Relaxed structures from a DFT study of the Pd vacancy on Si-terminated MnP-type PdSi(100)

They can include metastable forms and reference structures, such as a clean host or a free molecule. Learned potentials proposed many of the starting structures, and made any amorphous part.

A slab (Pd47Si42), relaxed in r2SCAN with the first 42 atoms held:
89
Lattice="10.3501 -6.1305 0 10.3501 6.1305 0 0 0 24" pbc="T T F"
Pd 7.763 -4.237 6.533
Pd 11.213 -4.237 6.533
Pd 6.038 -1.894 6.5
Pd 9.488 -1.894 6.5
Pd 12.938 -1.894 6.5
Pd 16.388 -1.894 6.5
Pd 4.313 1.894 6.533
Pd 7.763 1.894 6.533
Pd 11.213 1.894 6.533
Pd 14.663 1.894 6.533
Pd 9.488 4.237 6.5
Pd 12.938 4.237 6.5
Si 0.862 -0.443 7.499
Si 4.313 -0.443 7.499
Si 7.763 -0.443 7.499
Si 11.213 -0.443 7.499
Si 14.663 -0.443 7.499
Si 18.113 -0.443 7.499
Si 6.038 -3.508 8.326
Si 9.488 -3.508 8.326
Si 12.938 -3.508 8.326
Si 6.038 2.622 8.326
Si 9.488 2.622 8.326
Si 12.938 2.622 8.326
Pd 11.213 -4.959 9.325
Pd 2.587 -1.171 9.292
Pd 6.038 -1.171 9.292
Pd 9.488 -1.171 9.292
Pd 12.938 -1.171 9.292
Pd 16.388 -1.171 9.292
Pd 4.313 1.171 9.325
Pd 7.763 1.171 9.325
Pd 11.213 1.171 9.325
Pd 14.663 1.171 9.325
Pd 18.113 1.171 9.325
Pd 9.488 4.959 9.292
Si 7.763 -2.622 10.29
Si 11.213 -2.622 10.29
Si 14.663 -2.622 10.29
Si 7.763 3.508 10.29
Si 11.213 3.508 10.29
Si 14.663 3.508 10.29
Si 5.99 0.442 11.121
Si 9.49 0.423 11.14
Si 12.953 0.435 11.138
Si 19.863 0.451 11.145
Si 2.564 0.403 11.184
Si 16.444 0.408 11.169
Pd 5.973 -1.915 12.046
Pd 12.972 -1.931 12.043
Pd 9.522 4.234 11.985
Pd 7.784 -4.235 12.101
Pd 11.214 -4.194 12.083
Pd 11.221 1.843 12.133
Pd 4.291 1.882 12.102
Pd 7.741 1.9 12.082
Pd 14.677 1.866 12.087
Pd 12.92 4.175 12.102
Pd 9.492 -1.875 12.167
Pd 16.424 -1.896 12.185
Si 7.654 -0.401 12.966
Si 14.687 -0.411 12.997
Si 11.297 -0.499 13.135
Si 0.906 -0.365 13.112
Si 4.231 -0.511 13.198
Si 18.239 -0.471 13.22
Si 9.486 2.721 13.854
Si 9.544 -3.548 14.04
Si 6.206 -3.444 13.97
Si 5.931 2.253 13.951
Si 12.978 -3.357 14.059
Si 12.792 2.4 14.11
Pd 13.15 -1.05 14.728
Pd 11.36 -4.843 14.825
Pd 6.138 -1.171 14.83
Si 9.272 -1.02 14.758
Pd 7.938 1.16 14.842
Pd 14.83 1.316 14.83
Pd 9.751 4.983 14.8
Pd 2.439 -1.314 14.898
Pd 10.843 1 14.915
Pd 4.094 1.089 14.858
Pd 18.145 1.231 14.92
Pd 7.159 3.98 14.927
Si 15.579 -0.915 15.301
Si 4.347 -2.541 15.644
Si 11.215 3.322 15.895
Si 7.891 -2.631 15.953
Si 8.968 2.882 16.344

A slab (Pd47Si42), relaxed in r2SCAN with the first 42 atoms held:
89
Lattice="10.3501 -6.1305 0 10.3501 6.1305 0 0 0 24" pbc="T T F"
Pd 7.763 -4.237 6.533
Pd 11.213 -4.237 6.533
Pd 6.038 -1.894 6.5
Pd 9.488 -1.894 6.5
Pd 12.938 -1.894 6.5
Pd 16.388 -1.894 6.5
Pd 4.313 1.894 6.533
Pd 7.763 1.894 6.533
Pd 11.213 1.894 6.533
Pd 14.663 1.894 6.533
Pd 9.488 4.237 6.5
Pd 12.938 4.237 6.5
Si 0.862 -0.443 7.499
Si 4.313 -0.443 7.499
Si 7.763 -0.443 7.499
Si 11.213 -0.443 7.499
Si 14.663 -0.443 7.499
Si 18.113 -0.443 7.499
Si 6.038 -3.508 8.326
Si 9.488 -3.508 8.326
Si 12.938 -3.508 8.326
Si 6.038 2.622 8.326
Si 9.488 2.622 8.326
Si 12.938 2.622 8.326
Pd 11.213 -4.959 9.325
Pd 2.587 -1.171 9.292
Pd 6.038 -1.171 9.292
Pd 9.488 -1.171 9.292
Pd 12.938 -1.171 9.292
Pd 16.388 -1.171 9.292
Pd 4.313 1.171 9.325
Pd 7.763 1.171 9.325
Pd 11.213 1.171 9.325
Pd 14.663 1.171 9.325
Pd 18.113 1.171 9.325
Pd 9.488 4.959 9.292
Si 7.763 -2.622 10.29
Si 11.213 -2.622 10.29
Si 14.663 -2.622 10.29
Si 7.763 3.508 10.29
Si 11.213 3.508 10.29
Si 14.663 3.508 10.29
Si 12.925 0.415 11.138
Si 2.581 0.414 11.171
Si 6.057 0.418 11.175
Si 9.459 0.422 11.181
Si 16.411 0.441 11.173
Si 19.855 0.4 11.156
Pd 12.901 -1.937 12.017
Pd 7.795 -4.288 12.129
Pd 11.181 -4.243 12.076
Pd 6.117 -1.86 12.11
Pd 9.412 -1.913 12.073
Pd 16.431 -1.875 12.134
Pd 4.328 1.906 12.07
Pd 7.758 1.9 12.096
Pd 11.232 1.864 12.089
Pd 14.625 1.873 12.068
Pd 9.538 4.202 12.057
Pd 12.976 4.2 12.083
Si 14.618 -0.434 12.937
Si 0.931 -0.455 13.131
Si 11.186 -0.466 13.072
Si 4.335 -0.438 13.095
Si 18.199 -0.429 13.194
Si 7.756 -0.414 13.264
Si 12.953 -3.478 13.907
Si 9.423 -3.529 14.004
Si 13.061 2.455 13.993
Si 5.856 2.628 14.041
Si 9.513 2.608 13.972
Si 17.306 1.816 14.439
Pd 11.245 -4.858 14.827
Pd 12.952 -1.185 14.783
Pd 14.968 1.127 14.802
Pd 4.144 1.166 14.817
Pd 9.689 4.903 14.841
Pd 2.641 -1.301 14.86
Pd 9.649 -1.188 14.877
Pd 5.901 -1.026 14.902
Pd 11.211 1.203 14.857
Pd 7.703 1.398 14.878
Si 15.362 -1.477 15.098
Pd 17.392 -0.377 15.462
Si 7.701 -2.345 15.586
Si 14.813 3.39 15.578
Si 11.341 -2.665 15.789
Si 11.319 3.4 15.787
Si 7.932 3.561 15.898

A slab (Pd47Si42), relaxed in r2SCAN with the first 42 atoms held:
89
Lattice="10.3501 -6.1305 0 10.3501 6.1305 0 0 0 24" pbc="T T F"
Pd 7.763 -4.237 6.533
Pd 11.213 -4.237 6.533
Pd 6.038 -1.894 6.5
Pd 9.488 -1.894 6.5
Pd 12.938 -1.894 6.5
Pd 16.388 -1.894 6.5
Pd 4.313 1.894 6.533
Pd 7.763 1.894 6.533
Pd 11.213 1.894 6.533
Pd 14.663 1.894 6.533
Pd 9.488 4.237 6.5
Pd 12.938 4.237 6.5
Si 0.862 -0.443 7.499
Si 4.313 -0.443 7.499
Si 7.763 -0.443 7.499
Si 11.213 -0.443 7.499
Si 14.663 -0.443 7.499
Si 18.113 -0.443 7.499
Si 6.038 -3.508 8.326
Si 9.488 -3.508 8.326
Si 12.938 -3.508 8.326
Si 6.038 2.622 8.326
Si 9.488 2.622 8.326
Si 12.938 2.622 8.326
Pd 11.213 -4.959 9.325
Pd 2.587 -1.171 9.292
Pd 6.038 -1.171 9.292
Pd 9.488 -1.171 9.292
Pd 12.938 -1.171 9.292
Pd 16.388 -1.171 9.292
Pd 4.313 1.171 9.325
Pd 7.763 1.171 9.325
Pd 11.213 1.171 9.325
Pd 14.663 1.171 9.325
Pd 18.113 1.171 9.325
Pd 9.488 4.959 9.292
Si 7.763 -2.622 10.29
Si 11.213 -2.622 10.29
Si 14.663 -2.622 10.29
Si 7.763 3.508 10.29
Si 11.213 3.508 10.29
Si 14.663 3.508 10.29
Si 19.801 0.427 11.134
Si 6.044 0.399 11.17
Si 9.48 0.39 11.192
Si 12.925 0.433 11.155
Si 16.399 0.424 11.167
Si 2.626 0.492 11.158
Pd 16.477 -1.928 12.044
Pd 12.977 4.257 12.015
Pd 7.76 -4.279 12.116
Pd 11.154 -4.267 12.114
Pd 9.458 -1.952 12.068
Pd 6.042 -1.906 12.118
Pd 12.977 -1.869 12.09
Pd 7.756 1.845 12.104
Pd 4.392 1.922 12.075
Pd 11.205 1.901 12.09
Pd 14.667 1.931 12.103
Pd 9.414 4.203 12.066
Si 0.842 -0.461 12.907
Si 14.705 -0.355 13.022
Si 11.191 -0.513 13.16
Si 18.115 -0.484 13.215
Si 4.29 -0.388 13.186
Si 7.755 -0.442 13.172
Si 12.877 2.738 13.893
Si 9.574 2.637 14.011
Si 9.606 -3.536 14.085
Si 5.929 2.487 14.076
Si 16.28 2.551 14.078
Si 14.14 -2.467 14.237
Pd 11.841 -2.625 14.707
Pd 16.291 -1.2 14.745
Pd 3.767 1.336 14.749
Si 11.466 -5.06 14.752
Pd 9.382 -1.145 14.798
Pd 9.738 5.056 14.842
Pd 6.007 -1.187 14.874
Pd 2.385 -1.133 14.854
Pd 11.343 1.197 14.871
Pd 14.391 1.198 14.89
Pd 18.133 1.226 14.868
Pd 7.802 1.318 14.887
Si 12.845 -0.605 15.517
Si 7.833 3.687 15.625
Si 7.751 -2.645 15.704
Si 14.537 3.554 15.77
Si 11.204 3.412 15.931

A slab (Pd47Si42), relaxed in r2SCAN with the first 42 atoms held:
89
Lattice="10.3501 -6.1305 0 10.3501 6.1305 0 0 0 24" pbc="T T F"
Pd 7.763 -4.237 6.533
Pd 11.213 -4.237 6.533
Pd 6.038 -1.894 6.5
Pd 9.488 -1.894 6.5
Pd 12.938 -1.894 6.5
Pd 16.388 -1.894 6.5
Pd 4.313 1.894 6.533
Pd 7.763 1.894 6.533
Pd 11.213 1.894 6.533
Pd 14.663 1.894 6.533
Pd 9.488 4.237 6.5
Pd 12.938 4.237 6.5
Si 0.862 -0.443 7.499
Si 4.313 -0.443 7.499
Si 7.763 -0.443 7.499
Si 11.213 -0.443 7.499
Si 14.663 -0.443 7.499
Si 18.113 -0.443 7.499
Si 6.038 -3.508 8.326
Si 9.488 -3.508 8.326
Si 12.938 -3.508 8.326
Si 6.038 2.622 8.326
Si 9.488 2.622 8.326
Si 12.938 2.622 8.326
Pd 11.213 -4.959 9.325
Pd 2.587 -1.171 9.292
Pd 6.038 -1.171 9.292
Pd 9.488 -1.171 9.292
Pd 12.938 -1.171 9.292
Pd 16.388 -1.171 9.292
Pd 4.313 1.171 9.325
Pd 7.763 1.171 9.325
Pd 11.213 1.171 9.325
Pd 14.663 1.171 9.325
Pd 18.113 1.171 9.325
Pd 9.488 4.959 9.292
Si 7.763 -2.622 10.29
Si 11.213 -2.622 10.29
Si 14.663 -2.622 10.29
Si 7.763 3.508 10.29
Si 11.213 3.508 10.29
Si 14.663 3.508 10.29
Si 12.914 0.411 11.149
Si 19.869 0.42 11.149
Si 2.612 0.42 11.168
Si 6.042 0.428 11.173
Si 9.458 0.416 11.175
Si 16.366 0.442 11.158
Pd 9.546 4.2 12.046
Pd 7.754 -4.281 12.136
Pd 11.237 -4.245 12.082
Pd 6.078 -1.868 12.09
Pd 9.416 -1.937 12.058
Pd 12.906 -1.92 12.084
Pd 16.371 -1.886 12.102
Pd 4.316 1.927 12.08
Pd 7.754 1.908 12.097
Pd 11.223 1.871 12.083
Pd 14.601 1.86 12.075
Pd 12.973 4.211 12.079
Si 18.185 -0.427 13.032
Si 0.903 -0.486 13.147
Si 14.611 -0.475 13.058
Si 4.366 -0.407 13.118
Si 11.107 -0.433 13.083
Si 7.744 -0.44 13.21
Si 9.45 -3.641 13.93
Si 12.981 -3.468 14.01
Si 13.001 2.541 13.968
Si 9.449 2.617 13.963
Si 5.983 2.777 14.097
Si 17.165 1.536 14.425
Pd 11.268 -4.937 14.833
Pd 9.565 -1.275 14.849
Pd 2.699 -1.237 14.844
Pd 14.78 1.124 14.827
Pd 4.312 1.265 14.808
Pd 9.444 4.945 14.822
Pd 12.618 -1.195 14.889
Pd 5.966 -1.071 14.892
Pd 16.782 -0.945 14.949
Pd 7.698 1.297 14.871
Pd 11.186 1.294 14.86
Si 7.635 -2.601 15.447
Si 14.82 3.401 15.561
Si 11.224 3.57 15.706
Si 11.139 -2.803 15.863
Si 14.663 -1.055 15.929
Si 7.839 3.466 15.891

A slab (Pd47Si42), relaxed in r2SCAN with the first 42 atoms held:
89
Lattice="10.3501 -6.1305 0 10.3501 6.1305 0 0 0 24" pbc="T T F"
Pd 7.763 -4.237 6.533
Pd 11.213 -4.237 6.533
Pd 6.038 -1.894 6.5
Pd 9.488 -1.894 6.5
Pd 12.938 -1.894 6.5
Pd 16.388 -1.894 6.5
Pd 4.313 1.894 6.533
Pd 7.763 1.894 6.533
Pd 11.213 1.894 6.533
Pd 14.663 1.894 6.533
Pd 9.488 4.237 6.5
Pd 12.938 4.237 6.5
Si 0.862 -0.443 7.499
Si 4.313 -0.443 7.499
Si 7.763 -0.443 7.499
Si 11.213 -0.443 7.499
Si 14.663 -0.443 7.499
Si 18.113 -0.443 7.499
Si 6.038 -3.508 8.326
Si 9.488 -3.508 8.326
Si 12.938 -3.508 8.326
Si 6.038 2.622 8.326
Si 9.488 2.622 8.326
Si 12.938 2.622 8.326
Pd 11.213 -4.959 9.325
Pd 2.587 -1.171 9.292
Pd 6.038 -1.171 9.292
Pd 9.488 -1.171 9.292
Pd 12.938 -1.171 9.292
Pd 16.388 -1.171 9.292
Pd 4.313 1.171 9.325
Pd 7.763 1.171 9.325
Pd 11.213 1.171 9.325
Pd 14.663 1.171 9.325
Pd 18.113 1.171 9.325
Pd 9.488 4.959 9.292
Si 7.763 -2.622 10.29
Si 11.213 -2.622 10.29
Si 14.663 -2.622 10.29
Si 7.763 3.508 10.29
Si 11.213 3.508 10.29
Si 14.663 3.508 10.29
Si 19.822 0.42 11.137
Si 2.644 0.447 11.166
Si 6.042 0.398 11.164
Si 9.479 0.427 11.16
Si 12.919 0.42 11.162
Si 16.385 0.411 11.163
Pd 9.48 -1.937 12.042
Pd 4.391 1.893 12.033
Pd 7.734 -4.266 12.105
Pd 11.229 -4.267 12.116
Pd 5.987 -1.926 12.102
Pd 12.945 -1.876 12.147
Pd 16.466 -1.912 12.066
Pd 7.752 1.868 12.081
Pd 11.203 1.914 12.106
Pd 14.645 1.876 12.082
Pd 9.404 4.216 12.081
Pd 12.995 4.243 12.067
Si 0.847 -0.441 12.984
Si 11.156 -0.435 13.042
Si 7.722 -0.402 13.084
Si 14.688 -0.421 13.082
Si 18.102 -0.489 13.28
Si 4.316 -0.395 13.272
Si 9.6 -3.585 13.806
Si 5.848 2.628 14.012
Si 9.531 2.601 14.014
Si 12.904 2.659 13.97
Si 6.086 -3.525 14.053
Si 13.683 -2.227 14.567
Si 11.739 -4.836 14.712
Pd 3.834 1.5 14.709
Pd 16.226 -1.171 14.8
Pd 2.368 -1.086 14.845
Pd 9.277 -1.001 14.802
Pd 14.633 1.32 14.844
Pd 6.164 -1.181 14.868
Pd 11.286 1.139 14.901
Pd 18.232 1.271 14.885
Pd 7.677 1.386 14.854
Pd 9.692 4.964 14.85
Si 11.669 -1.26 15.444
Si 7.758 3.706 15.613
Si 4.249 -2.461 15.682
Pd 10.325 -3.271 15.943
Si 7.88 -2.635 15.86
Si 11.239 3.361 15.876

A slab (Pd47Si42), relaxed in r2SCAN with the first 42 atoms held:
89
Lattice="10.3501 -6.1305 0 10.3501 6.1305 0 0 0 24" pbc="T T F"
Pd 7.763 -4.237 6.533
Pd 11.213 -4.237 6.533
Pd 6.038 -1.894 6.5
Pd 9.488 -1.894 6.5
Pd 12.938 -1.894 6.5
Pd 16.388 -1.894 6.5
Pd 4.313 1.894 6.533
Pd 7.763 1.894 6.533
Pd 11.213 1.894 6.533
Pd 14.663 1.894 6.533
Pd 9.488 4.237 6.5
Pd 12.938 4.237 6.5
Si 0.862 -0.443 7.499
Si 4.313 -0.443 7.499
Si 7.763 -0.443 7.499
Si 11.213 -0.443 7.499
Si 14.663 -0.443 7.499
Si 18.113 -0.443 7.499
Si 6.038 -3.508 8.326
Si 9.488 -3.508 8.326
Si 12.938 -3.508 8.326
Si 6.038 2.622 8.326
Si 9.488 2.622 8.326
Si 12.938 2.622 8.326
Pd 11.213 -4.959 9.325
Pd 2.587 -1.171 9.292
Pd 6.038 -1.171 9.292
Pd 9.488 -1.171 9.292
Pd 12.938 -1.171 9.292
Pd 16.388 -1.171 9.292
Pd 4.313 1.171 9.325
Pd 7.763 1.171 9.325
Pd 11.213 1.171 9.325
Pd 14.663 1.171 9.325
Pd 18.113 1.171 9.325
Pd 9.488 4.959 9.292
Si 7.763 -2.622 10.29
Si 11.213 -2.622 10.29
Si 14.663 -2.622 10.29
Si 7.763 3.508 10.29
Si 11.213 3.508 10.29
Si 14.663 3.508 10.29
Si 2.56 0.444 11.131
Si 16.398 0.418 11.148
Si 9.504 0.388 11.161
Si 12.931 0.406 11.181
Si 19.823 0.41 11.183
Si 6.082 0.471 11.162
Pd 12.893 4.208 12.013
Pd 7.74 -4.27 12.09
Pd 11.187 -4.242 12.082
Pd 6.089 -1.872 12.072
Pd 9.465 -1.921 12.097
Pd 12.958 -1.942 12.1
Pd 16.448 -1.862 12.075
Pd 4.313 1.859 12.075
Pd 7.859 1.861 12.067
Pd 11.182 1.868 12.093
Pd 14.681 1.913 12.088
Pd 9.448 4.228 12.113
Si 4.255 -0.454 12.989
Si 14.679 -0.426 13.018
Si 11.256 -0.476 13.148
Si 0.862 -0.402 13.092
Si 7.757 -0.39 13.217
Si 18.081 -0.498 13.296
Si 12.916 2.671 13.899
Si 5.974 -3.455 13.971
Si 9.516 -3.525 14.002
Si 9.405 2.508 14.035
Si 13.26 -3.506 14.163
Si 4.883 1.37 14.531
Pd 11.313 -4.805 14.836
Pd 2.533 -1.174 14.817
Pd 9.535 -1.18 14.835
Pd 5.794 -1.049 14.831
Pd 7.299 1.459 14.768
Pd 13.122 -1.156 14.853
Pd 16.148 -1.058 14.857
Pd 11.28 1.243 14.857
Pd 14.59 1.278 14.88
Pd 18.084 1.335 14.856
Pd 9.668 4.984 14.866
Si 7.656 3.756 15.379
Si 11.376 -2.559 15.688
Si 7.645 -2.438 15.659
Si 11.25 3.456 15.817
Si 14.559 3.504 15.834
Si 14.568 -0.378 16.578

A slab (Pd63Si56), relaxed in r2SCAN with the first 56 atoms held:
119
Lattice="13.8002 0 0 6.9001 12.2611 0 0 0 24" pbc="T T F"
Pd 4.313 1.894 6.533
Pd 7.763 1.894 6.533
Pd 11.213 1.894 6.533
Pd 14.663 1.894 6.533
Pd 2.587 4.237 6.5
Pd 6.038 4.237 6.5
Pd 9.488 4.237 6.5
Pd 12.938 4.237 6.5
Pd 7.763 8.024 6.533
Pd 11.213 8.024 6.533
Pd 14.663 8.024 6.533
Pd 18.113 8.024 6.533
Pd 6.038 10.367 6.5
Pd 9.488 10.367 6.5
Pd 12.938 10.367 6.5
Pd 16.388 10.367 6.5
Si 4.313 5.688 7.499
Si 7.763 5.688 7.499
Si 11.213 5.688 7.499
Si 14.663 5.688 7.499
Si 7.763 11.818 7.499
Si 11.213 11.818 7.499
Si 14.663 11.818 7.499
Si 18.113 11.818 7.499
Si 2.587 2.622 8.326
Si 6.038 2.622 8.326
Si 9.488 2.622 8.326
Si 12.938 2.622 8.326
Si 6.038 8.753 8.326
Si 9.488 8.753 8.326
Si 12.938 8.753 8.326
Si 16.388 8.753 8.326
Pd 0.863 1.171 9.325
Pd 4.313 1.171 9.325
Pd 7.763 1.171 9.325
Pd 11.213 1.171 9.325
Pd 6.038 4.959 9.292
Pd 9.488 4.959 9.292
Pd 12.938 4.959 9.292
Pd 16.388 4.959 9.292
Pd 4.313 7.302 9.325
Pd 7.763 7.302 9.325
Pd 11.213 7.302 9.325
Pd 14.663 7.302 9.325
Pd 9.488 11.09 9.292
Pd 12.938 11.09 9.292
Pd 16.388 11.09 9.292
Pd 19.838 11.09 9.292
Si 4.313 3.508 10.29
Si 7.763 3.508 10.29
Si 11.213 3.508 10.29
Si 14.663 3.508 10.29
Si 7.763 9.639 10.29
Si 11.213 9.639 10.29
Si 14.663 9.639 10.29
Si 18.113 9.639 10.29
Si 6.033 6.563 11.138
Si 9.508 6.569 11.132
Si 2.611 0.412 11.188
Si 6.028 0.421 11.181
Si 9.47 0.406 11.198
Si 12.953 0.42 11.155
Si 12.922 6.543 11.164
Si 16.364 6.552 11.151
Pd 2.557 4.197 12.043
Pd 9.541 4.206 12.002
Pd 6.032 10.343 12.031
Pd 4.328 1.911 12.098
Pd 7.734 1.899 12.114
Pd 11.235 1.868 12.086
Pd 14.672 1.872 12.09
Pd 12.926 4.195 12.095
Pd 6.033 4.273 12.143
Pd 7.768 8.008 12.094
Pd 11.213 8.008 12.095
Pd 14.649 8.006 12.09
Pd 18.098 8.006 12.099
Pd 9.484 10.333 12.093
Pd 16.38 10.342 12.117
Pd 12.936 10.362 12.095
Si 4.201 5.671 13.091
Si 7.892 5.686 13.056
Si 14.597 5.709 13.133
Si 7.747 11.808 13.138
Si 11.236 5.677 13.189
Si 11.166 11.829 13.182
Si 14.685 11.817 13.211
Si 18.142 11.836 13.155
Si 9.439 2.657 13.857
Si 6.029 8.804 13.919
Si 12.923 2.544 14.015
Si 2.691 2.673 13.989
Si 9.38 8.663 14.047
Si 12.921 8.751 13.994
Si 16.507 8.672 14.067
Si 6.051 2.711 14.185
Pd 16.211 5.014 14.746
Si 6.077 5.113 14.684
Pd 4.322 1.226 14.843
Pd 9.52 4.924 14.776
Pd 0.952 1.249 14.851
Pd 7.821 1.243 14.909
Pd 11.1 1.277 14.895
Pd 12.986 4.944 14.887
Pd 4.503 7.236 14.873
Pd 7.564 7.25 14.866
Pd 11.213 7.401 14.885
Pd 14.654 7.446 14.88
Pd 9.374 11.016 14.896
Pd 16.559 11.012 14.915
Pd 12.907 11.067 14.876
Pd 19.833 11.063 14.878
Si 14.697 3.449 15.742
Si 14.717 9.72 15.722
Si 11.146 9.659 15.766
Si 11.274 3.601 15.858
Si 7.674 9.531 15.861
Si 18.235 9.508 15.895
Si 9.268 2.57 16.343

A slab (Pd63Si56), relaxed in r2SCAN with the first 56 atoms held:
119
Lattice="13.8002 0 0 6.9001 12.2611 0 0 0 24" pbc="T T F"
Pd 4.313 1.894 6.533
Pd 7.763 1.894 6.533
Pd 11.213 1.894 6.533
Pd 14.663 1.894 6.533
Pd 2.587 4.237 6.5
Pd 6.038 4.237 6.5
Pd 9.488 4.237 6.5
Pd 12.938 4.237 6.5
Pd 7.763 8.024 6.533
Pd 11.213 8.024 6.533
Pd 14.663 8.024 6.533
Pd 18.113 8.024 6.533
Pd 6.038 10.367 6.5
Pd 9.488 10.367 6.5
Pd 12.938 10.367 6.5
Pd 16.388 10.367 6.5
Si 4.313 5.688 7.499
Si 7.763 5.688 7.499
Si 11.213 5.688 7.499
Si 14.663 5.688 7.499
Si 7.763 11.818 7.499
Si 11.213 11.818 7.499
Si 14.663 11.818 7.499
Si 18.113 11.818 7.499
Si 2.587 2.622 8.326
Si 6.038 2.622 8.326
Si 9.488 2.622 8.326
Si 12.938 2.622 8.326
Si 6.038 8.753 8.326
Si 9.488 8.753 8.326
Si 12.938 8.753 8.326
Si 16.388 8.753 8.326
Pd 0.863 1.171 9.325
Pd 4.313 1.171 9.325
Pd 7.763 1.171 9.325
Pd 11.213 1.171 9.325
Pd 6.038 4.959 9.292
Pd 9.488 4.959 9.292
Pd 12.938 4.959 9.292
Pd 16.388 4.959 9.292
Pd 4.313 7.302 9.325
Pd 7.763 7.302 9.325
Pd 11.213 7.302 9.325
Pd 14.663 7.302 9.325
Pd 9.488 11.09 9.292
Pd 12.938 11.09 9.292
Pd 16.388 11.09 9.292
Pd 19.838 11.09 9.292
Si 4.313 3.508 10.29
Si 7.763 3.508 10.29
Si 11.213 3.508 10.29
Si 14.663 3.508 10.29
Si 7.763 9.639 10.29
Si 11.213 9.639 10.29
Si 14.663 9.639 10.29
Si 18.113 9.639 10.29
Si 6.067 6.559 11.139
Si 16.378 6.564 11.134
Si 2.585 0.42 11.182
Si 6.024 0.403 11.193
Si 9.492 0.426 11.159
Si 12.943 0.408 11.182
Si 9.476 6.54 11.173
Si 12.919 6.549 11.151
Pd 12.901 4.193 12.046
Pd 16.377 10.347 12.025
Pd 4.3 1.899 12.09
Pd 7.774 1.865 12.09
Pd 11.212 1.871 12.097
Pd 14.656 1.909 12.083
Pd 6.104 4.199 12.058
Pd 9.468 4.194 12.088
Pd 7.765 8.015 12.097
Pd 11.212 8.003 12.089
Pd 14.65 7.993 12.11
Pd 18.118 8.025 12.078
Pd 6.029 10.339 12.093
Pd 12.93 10.333 12.116
Pd 9.514 10.356 12.095
Pd 2.565 4.263 12.163
Si 4.417 5.718 12.99
Si 14.555 5.643 13.132
Si 11.159 5.71 13.123
Si 14.675 11.84 13.137
Si 7.784 5.677 13.193
Si 7.732 11.825 13.156
Si 11.26 11.815 13.226
Si 18.09 11.803 13.159
Si 16.362 8.825 13.91
Si 2.549 2.625 14.02
Si 9.499 2.577 14.022
Si 5.921 2.65 14.008
Si 13.012 2.677 14.008
Si 5.959 8.683 14.03
Si 9.478 8.746 13.988
Si 13.094 8.646 14.085
Pd 0.844 1.212 14.832
Pd 5.951 4.97 14.844
Pd 12.753 5.005 14.756
Si 16.58 5.145 14.777
Pd 4.138 7.315 14.832
Pd 11.292 1.245 14.866
Pd 4.242 1.25 14.918
Pd 7.678 1.319 14.87
Pd 9.542 4.967 14.878
Pd 14.915 7.195 14.895
Pd 7.768 7.384 14.881
Pd 11.209 7.445 14.877
Pd 13.135 11.012 14.92
Pd 19.771 11.029 14.895
Pd 9.446 11.067 14.874
Pd 16.329 11.082 14.871
Si 7.729 3.595 15.715
Si 11.279 9.73 15.702
Si 11.204 3.459 15.774
Si 7.712 9.633 15.766
Si 18.029 9.586 15.822
Si 4.217 3.504 15.931
Si 14.795 9.488 15.918
